Computed values

compound, symmetry, system, theory, remark, result
Rb₂Li₂ZrTe₄, C222, -, rSCAN, doubtful: it includes the strain energy of another functional's geometry, formation energy -1.20 eV/atom
CdBiSbF₈, Cm, -, HSE06+D3(BJ), -, lowest optical phonon at the zone centre (negative if imaginary) 64.86 cm⁻¹
Hg2AsI2, P-1, at 2 GPa, r2SCAN+D3(BJ), -, longest distance from I to its first shell of neighbours 2.759 Å; change in volume -8.820 %
ZrTiLiIn, P4mm, -, PBEsol+DMFT, -, largest lasting moment of a d shell in the paramagnet 0.273 μB; largest instantaneous moment of a d shell 1.732 μB; mass enhancement of the quasiparticles 1.181
ZrSn2O6, P-31m, -, LDA, -, volume 11.8 Å³/atom
Ba2MgSeO6, Fm-3m, -, PBEsol, doubtful, hole mass (harmonic mean over directions) 1.321 m_e
CrB-type YGe, Cmcm, +1.6% biaxial strain in the (001) plane, r2SCAN, -, longest distance from Ge to its first shell of neighbours 3.261 Å; strain normal to the (001) plane -0.951 %
Hf₃Bi, Pm3̄n, -, PBEsol, without LO-TO splitting, highest zone-center phonon frequency 194 cm-1